formula & space group & method & mean atoms-in-molecules (AIM) charge on Y [e] & mean atoms-in-molecules (AIM) charge on Rh [e] & mean atoms-in-molecules (AIM) charge on Al [e] & mean atoms-in-molecules (AIM) charge on Sn [e] \\
\hline
Y3RhAl3Sn2 & P-62m & r2SCAN meta-GGA & 1.58 & -3.15 & 0.84 & -2.05 \\